Simulation summary

Compound	Space group	Functional	Result
La2CeN3	C2/c	r2SCAN	electrons per atom (filled shells, La 5d) 1.4; band centre from the Fermi level (filled shells, La 5d) -2.44 eV; electrons per atom (filled shells, La 4f) 0.2; band centre from the Fermi level (filled shells, La 4f) -2.16 eV; electrons per atom (filled shells, Ce 5d) 1.6; band centre from the Fermi level (filled shells, Ce 5d) -2.60 eV
orthorhombic V4Mn3Ga	No. 47	r2SCAN	electrons per atom (filled shells, Ga 4p) 2.7; band centre from the Fermi level (filled shells, Ga 4p) -3.12 eV
GaAlSe2	I4/mcm	r2SCAN	electrons per atom (filled shells, Ga 4s) 1.8; band centre from the valence band top (filled shells, Ga 4s) -4.03 eV; electrons per atom (filled shells, Ga 4p) 1.0; electrons per atom (filled shells, Al 3p) 1.7; electrons per atom (filled shells, Se 4p) 4.6; band centre from the valence band top (filled shells, Se 4p) -2.61 eV
orthorhombic silicon(IV) selenide	No. 72	r2SCAN+rVV10	electrons per atom (filled shells, Si 3p) 2.2; electrons per atom (filled shells, Se 4p) 4.4; band centre from the valence band top (filled shells, Se 4p) -2.46 eV